{"compound": "amorphous In-Ga-O with In:Ga = 1:2", "system": "O atom (bonded to 2 In and 1 Ga; to 3 In and 1 Ga without the defect; 3.96 Å from the defect) at an O vacancy holding one H (charge -1; as H on metal; the missing O was bonded to 3 In and 1 Ga; nearest metals Ga at 1.8 Å, In at 2.2 Å, In at 2.4 Å, In at 2.7 Å and Ga at 2.8 Å)", "method": "r2SCAN meta-GGA", "remark": "such values missed their lab check; a learned potential made the glass; metals trap two of the electrons, and in HSE06 such forms are almost never as stable as charge +1; includes a lasting rearrangement of the glass", "¹⁷O quadrupolar coupling constant C_Q [MHz]": 5.51, "asymmetry η_Q of the quadrupole coupling tensor": 0.39}